Computed values

CoInIrZr(1 1 1) surface (No. 216), outermost layer Co, subsurface In / r²SCAN / work function: 3.75 eV